{"formula": "Cr3Se8", "sg": "R-3, No. 148", "case": "neutral Se antisite on the Cr site (Se_Cr), 33-atom cell, Se-rich", "xc": "r²SCAN", "remark": "doubtful: it includes the strain energy of another functional's geometry", "defect formation enthalpy ΔHf [eV]": 1.98}